We ran r2SCAN+rVV10 on MoO2Cl2 on the fluorinated (0001) surface of wurtzite ZnO, bridging F density 5.6 nm⁻² (not dissociated, surface concentration 0.92E14 cm-2) (remark: the slab has an unscreened polarization field; a bond of the surface opens) and found that its shortest adsorbate–surface Cl–Zn distance is 2.43 angstrom, its shortest adsorbate–surface O–Zn distance is 2.09 angstrom, its shortest adsorbate–surface Mo–F distance is 1.96 angstrom, its largest adsorption-induced change in Mo-Cl bond length is 0.176 angstrom and its largest adsorption-induced change in Mo-O bond length is 0.048 angstrom.